[r²SCAN] ZnInAsTe (R3m), (01-12) surface plane (remark: may be polar): surface energy σ = 0.64 J m⁻²
[r2SCAN+rVV10] Ni3Si (Pm-3m), (221) surface, no spin: surface energy σ = 2.76 J m⁻²
[r2SCAN+rVV10] hcp Tm, (10-11) surface plane: surface energy σ = 1.27 J m⁻²
[r2SCAN+U] calcium cobalt oxide CaCo2O4 (Pmmn), (011) surface plane, NM calculation: surface energy σ = 1.73 J m⁻²
[r²SCAN] barium zirconium telluride BaZrTe3 (Pnma), (101) surface plane (remark: may be polar): surface energy σ = 0.50 J m⁻²
[r²SCAN] CdZn7O8 (P3m1), (21-30) surface: surface energy σ = 1.08 J m⁻²
[r²SCAN] Co3Ga7 intermetallic (Im-3m), (100) surface plane (remark: perhaps lowered by a distortion): surface energy σ = 1.16 J m⁻²
[r²SCAN] Ca2Nb2O7 (C2/m), (010) surface: surface energy σ = 0.81 J m⁻²
[r²SCAN] barium bismuth oxide Ba2BiO4 (I4/mmm), (101) surface plane: surface energy σ = 0.45 J m⁻²
[r²SCAN] TlTiSbO6 (P312), (0001) surface plane (remark: may be polar): surface energy σ = 1.54 J m⁻²
[r2SCAN+rVV10] alpha-Al2O3 (R-3c), (01-12) surface: surface energy σ = 2.17 J m⁻² [experimental value: Al2O3 (R-3c): mean surface energy = 1 J/m² (from equilibrium with liquid nickel, sessile drop)]
[r²SCAN] titanium aluminum carbide TiAl4C4 (P-3m1), (0001) surface plane: surface energy σ = 1.13 J m⁻²
[r²SCAN] calcium hafnium oxide Ca2HfO4 (Pbca), (001) surface plane: surface energy σ = 1.00 J m⁻²
[r²SCAN] Tm4RhAg intermetallic (F-43m), (110) surface plane: surface energy σ = 1.21 J m⁻²
[r²SCAN] CaCu3Ga2 intermetallic (Cmmm), (221) surface plane: surface energy σ = 1.17 J m⁻²
[r²SCAN] SmPtGe (Pnma), (100) surface: surface energy σ = 1.43 J m⁻²
[r²SCAN] vanadium chromium silicide V12CrSi3 (Pmmm), (013) surface plane: surface energy σ = 2.75 J m⁻²
[r2SCAN+rVV10] Cd2TeSe (R3m), (01-15) surface (remark: may be polar): surface energy σ = 0.51 J m⁻²
[r²SCAN] strontium nickel phosphide SrNi2P4 (Fddd), (113) surface plane, NM calculation: surface energy σ = 0.91 J m⁻²
[r2SCAN+rVV10] AlI2Cl5 (Pmn21), (011) surface: surface energy σ = 0.08 J m⁻²
[r²SCAN] barium silver oxide Ba6AgO2 (C2/c), (110) surface plane: surface energy σ = 0.33 J m⁻²
[GGA-PBEsol] niobium vanadium indium carbide NbVInC (P-3m1), (10-11) surface plane: surface energy σ = 2.11 J m⁻²
[r²SCAN] thallium barium niobium oxide TlBa2NbO6 (C2/m), (11-2) surface plane: surface energy σ = 0.99 J m⁻²
[r²SCAN] rubidium vanadium oxide RbV3O8 (P2_1/m), (10-2) surface plane: surface energy σ = 0.30 J m⁻²
[r²SCAN] cesium silver aluminum chloride Cs2AgAlCl6 (Fm-3m), (100) surface plane: surface energy σ = 0.20 J m⁻²
[GGA-PBEsol] perovskite SrCeO3, (101) surface plane: surface energy σ = 0.89 J m⁻²
[r²SCAN] B11 TiAu, (001) surface plane: surface energy σ = 1.58 J m⁻²
[r²SCAN] zirconium cadmium oxide Zr3CdO (Cmcm), (131) surface plane: surface energy σ = 1.70 J m⁻²
[r²SCAN] wurtzite CdO, (10-10) surface plane: surface energy σ = 0.90 J m⁻² [experimental value: CdO (Fm-3m): mean surface energy = 0.5 J/m² (rough surface enthalpy from heat of dissolution of powder, heat of solution calorimetry)]
[r2SCAN+rVV10] DyHCl2 (P2_1/m), (101) surface plane (remark: perhaps lowered by a distortion): surface energy σ = 0.21 J m⁻²
[r²SCAN] V3Mo3Si2 (R32), (13-41) surface: surface energy σ = 3.13 J m⁻²
[r²SCAN] TbPt2Cu3 intermetallic (P6/mmm), (20-21) surface plane: surface energy σ = 1.64 J m⁻²